Computed values

(110)-oriented tetragonal Zr4AuAg surface (P4/mmm, no. 123), 6.9 Å thin film / PET-MAD-S 1.6 (machine-learned potential) / surface energy 1.85 J/m²
(100)-oriented orthorhombic SrIn2Bi surface (Pmmn, no. 59), 9.7 Å thin film / DFT (PBEsol) / surface energy 0.48 J/m²
(010)-oriented orthorhombic GaAl2P3 surface (Cmc2_1, no. 36), 10.0 Å thin film / hybrid DFT (HSE06) / surface energy 0.87 J/m²
(110)-oriented tetragonal Sc5Ir4Pd surface (P4/mmm, no. 123), 6.7 Å thin film / DFT (PBEsol) / surface energy 1.94 J/m²
MnFe4 (Fmmm), (001) surface, 9.9 Å film / rMS-RPBEl (remark: doubtful: it includes the strain energy of another functional's geometry) / surface energy 2.56 J/m²
(010)-oriented monoclinic Y2Cu2Ga surface (C2/c, no. 15), 5.4 Å thin film / DFT-LDA (remark: doubtful: it includes the strain energy of another functional's geometry) / surface energy 1.66 J/m²
(10-10)-oriented wurtzite cadmium telluride surface, 7.9 Å thin film / DFT (PBEsol) / surface energy 0.24 J/m²
SrRhCoAs2 (I-4m2), (100) surface, 5.9 Å film / PET-OMat-S (machine-learned potential) / surface energy 0.90 J/m²
SrTl (Pm-3m), (110) surface, 11.4 Å film / DFT (PBEsol) / surface energy 0.56 J/m²
(110)-oriented tetragonal Ta5Mo4Ni surface (P4/mmm, no. 123), 9.0 Å thin film / SevenNet-0 (machine-learned potential) / surface energy 2.38 J/m²
(11-20)-oriented trigonal GePbC surface (P-3m1, no. 164), 7.7 Å thin film / PET-MAD-S 1.6 (machine-learned potential) / surface energy 0.95 J/m²
(100)-oriented tetragonal Pt2AuGa2 surface (P4/mbm, no. 127), 11.1 Å thin film / DFT (r2SCAN) / surface energy 1.25 J/m²
(010)-oriented orthorhombic Mg2CdS3 surface (Fdd2, no. 43), 18.1 Å thin film / PET-OMAD-S (machine-learned potential) / surface energy 0.52 J/m²
(110)-oriented monoclinic Sc2VC2 surface (C2/c, no. 15), 9.1 Å thin film / DFT (r2SCAN) / surface energy 2.36 J/m²
(010)-oriented orthorhombic Cd3S2Te surface (Fdd2, no. 43), 6.4 Å thin film / DFT (r2SCAN) / surface energy 0.36 J/m²
(11-20)-oriented rhombohedral CaTaN2 surface (R-3m, no. 166), 9.4 Å thin film / DFT (r2SCAN) / surface energy 1.94 J/m²
(100)-oriented tetragonal SrMgIn3 surface (I-4m2, no. 119), 7.0 Å thin film / WC / surface energy 0.84 J/m²
(001)-oriented monoclinic Co2Pt3Ni4 surface (C2/m, no. 12), 11.1 Å thin film / PET-OMat-S (machine-learned potential) / surface energy 2.10 J/m²
(11-20)-oriented rhombohedral RbLi2YCl6 surface (R-3, no. 148), 9.7 Å thin film / r²SCAN+rVV10 / surface energy 0.32 J/m²
(110)-oriented tetragonal Cr3Si4 surface (I4/mmm, no. 139), 4.3 Å thin film / r²SCAN+SOC / surface energy 1.74 J/m²
Ga2AlAs3 (C2), (100) surface, 18.0 Å film / hybrid DFT (HSE06) / surface energy 0.76 J/m²
(010)-oriented monoclinic Bi3SbTe6 surface (P2_1/m, no. 11), 4.3 Å thin film / DFT (PBEsol) / surface energy 0.26 J/m²
(100)-oriented tetragonal Ba2TiSe4 surface (I4/mmm, no. 139), 9.8 Å thin film / hybrid DFT (HSE06) (remark: doubtful: it includes the strain energy of another functional's geometry) / surface energy 0.35 J/m²
(100)-oriented orthorhombic LaGa2Al4 surface (Cmmm, no. 65), 4.2 Å thin film / TM (remark: doubtful: it includes the strain energy of another functional's geometry) / surface energy 1.17 J/m²
(010)-oriented orthorhombic ZrIrGa2 surface (Cmcm, no. 63), 9.7 Å thin film / hybrid DFT (HSE06) (remark: doubtful: it includes the strain energy of another functional's geometry) / surface energy 1.79 J/m²
(001)-oriented monoclinic NiAuSn3 surface (P2_1/c, no. 14), 8.4 Å thin film / SevenNet-0 (machine-learned potential) / surface energy 0.33 J/m²
Nb2Cu3Al (P63/mmc), (10-10) surface, 8.5 Å film / PET-OMat-S (machine-learned potential) / surface energy 1.95 J/m²
(010)-oriented orthorhombic CdZnTe2 surface (Pmc2_1, no. 26), 7.7 Å thin film / DFT (r2SCAN) / surface energy 0.26 J/m²
(10-11)-oriented trigonal SrLa2 surface (P-3m1, no. 164), 12.4 Å thin film / hybrid DFT (HSE06) (remark: doubtful: it includes the strain energy of another functional's geometry) / surface energy 0.60 J/m²
NaVF4 (P21/c), (001) surface, 3.7 Å film / PET-OMat-S (machine-learned potential) / surface energy 0.38 J/m²
(11-20)-oriented rhombohedral MgTiN2 surface (R-3m, no. 166), 4.5 Å thin film / DFT (PBEsol) / surface energy 2.96 J/m²
(010)-oriented monoclinic Au3In2Sn surface (P2_1/m, no. 11), 7.7 Å thin film / DFT (r2SCAN) (remark: doubtful: it includes the strain energy of another functional's geometry) / surface energy 0.59 J/m²